Calculated properties

WMoSe3Te (space group P3m1), +2% biaxial strain in the (0001) plane by PBE+D3(BJ) → volume 21.4 Å³ per atom
HfZrO4 (space group P21/c), ε_biax = +3% in the (001) plane, all other strains zero by DFT-PBEsol → mean distance to the nearest neighbour 2.110 Å, shortest distance from Zr to its first shell of neighbours 2.114 Å, longest distance from Zr to its first shell of neighbours 2.158 Å
In4Al3P3As4 (space group R3m) by DFT-PBEsol → lattice constant a 4.117 Å, lattice constant c 70.62 Å, density 4.483 g/cm³, mean distance to the nearest neighbour 2.468 Å, shortest distance from As to its first shell of neighbours 2.495 Å, longest distance from As to its first shell of neighbours 2.635 Å
ZrRu3Si2Ge2 (space group Pm) by DFT-PBE → volume 16.0 Å³ per atom
ZrWC (space group P3m1) by SevenNet-0 (machine-learned potential) → formation energy -0.38 eV per atom
Sc2Se2Te, 2D form, in-plane strain: -0.75%, biaxial by HSE03 → computed band gap 0.97 eV
Ti3Mo3Al2C4 (space group P3m1), at 10 gigapascals by DFT-PBE → density of states within about 0.4 eV of the Fermi level 0.404 states/eV per atom
HfSiO4 (space group R-3m), +0.75% equibiaxial strain in (0001) by DFT-r2SCAN → mean electron effective mass 0.65 electron masses
CdMgS2 (space group Cm) by PET-OMat-S (machine-learned potential) → volume 24.6 Å³ per atom
Ga4As3Sb (space group Pmm2) by LAK (remark: doubtful: it includes the strain energy of another functional's geometry) → formation energy -0.40 eV per atom
Sn2Si5Ge (space group P3m1), [11-20] axis strained uniaxially by +1% by PBEsol+SOC → density of states within about 0.2 eV of the Fermi level 0.074 states/eV per atom
AlBN2 (space group P3m1) by HSE06@PBE → computed band gap 5.54 eV
MgZnO2 (space group Pm) by DFT-PBEsol → mean electron effective mass 0.26 electron masses
HfZrGe2O8 (space group Pmm2), at 2 GPa by PBE+D3(BJ) → lattice constant a 3.375 Å, lattice constant b 3.490 Å, lattice constant c 10.73 Å, density 7.132 g/cm³, mean distance to the nearest neighbour 1.948 Å, shortest distance from Ge to its first shell of neighbours 1.896 Å
TiTaNbCo9 (space group P4mm) by DFT-PBE → lattice constant a 3.615 Å, lattice constant c 10.82 Å, density 10.01 g/cm³, mean distance to the nearest neighbour 2.541 Å, shortest distance from Co to its first shell of neighbours 2.525 Å, longest distance from Co to its first shell of neighbours 2.577 Å
NiPb2 (space group Pnnm) by revPBE → density of states within about 0.2 eV of the Fermi level 0.642 states/eV per atom
Fe4Co3Pd (space group Im-3m), +1.5% uniaxial strain along [111] by EAM (force field) → energy relative to the unstrained cell 2.266 meV/atom, uniaxial stress, positive in tension 3.981 GPa
ScInO3 (space group I4/mcm) by MACE-MPA-0+D3(BJ) (machine-learned potential) → volume 12.9 Å³ per atom
Zr3O (space group R32) by DFT (LDA) → density of states within about 0.4 eV of the Fermi level 0.670 states/eV per atom
Ti3Pt2NiGe3 (space group I-4m2), +1.2% equibiaxial strain in (001) by DFT-PBE (remark: doubtful) → mean electron effective mass 1.49 electron masses
Hf3ZrNb2N6 (space group P3m1), +2.4% biaxial strain in the (0001) plane by DFT-r2SCAN (remark: doubtful) → shortest distance from Hf to its first shell of neighbours 2.225 Å
In2GeSiO7 (space group Cm) by DFT-PBEsol → hole mass (harmonic mean over directions) 1.917 m_e
CaMn2SbBi (space group P3m1), [11-20] axis strained uniaxially by +0.8% by DFT (LDA) → largest spin moment on one atom 3.280 μB
Eu2ZnAl3 (space group R-3m) by DFT-PBEsol → largest spin moment on one atom 6.529 μB
TaSn2ReS8 (space group P2/m) by r2SCAN+D3(BJ) → density 5.518 g/cm³, mean distance to the nearest neighbour 2.449 Å, lattice constant a 6.440 Å, lattice constant b 3.462 Å, lattice constant c 11.79 Å, β of the conventional cell 99.78 °
Ti2Pd3AlBr2 (space group I-4m2), same cell size and shape as Ti2Pd3AlI2 by r2SCAN+rVV10 → density of states within about 0.2 eV of the Fermi level 0.521 states/eV per atom, spin polarisation near the Fermi level 15.93 %, largest spin moment on one atom 0.856 μB
Mg5S4Se (space group R3m) by MACE-MPA-0 (machine-learned potential) → volume 24.1 Å³ per atom
AsF5 (space group I4/m), -1.6% equibiaxial strain in (001) by PBE+D3 (remark: doubtful: it relaxed to a cell whose proportions differ from the given one's by over 8%) → energy relative to the unstrained cell 1.144 meV/atom, mean in-plane stress, positive in tension -1.010 GPa
InGaAlAs3 (space group Imm2), +3% equibiaxial strain in (100) by DFT-PBE → longest distance from In to its first shell of neighbours 2.695 Å, strain normal to the (100) plane -1.544 %
Ga3AlP4 (space group Cm) by SevenNet-0 (machine-learned potential) → formation energy -0.48 eV per atom
WMoO6 (space group P4cc), -1% biaxial strain in the (001) plane by HSE06@PBE → computed band gap 2.54 eV
Hf2CN (space group C2/m), C2/m atomic arrangement by SevenNet-l3i5 (machine-learned potential) → volume 12.2 Å³ per atom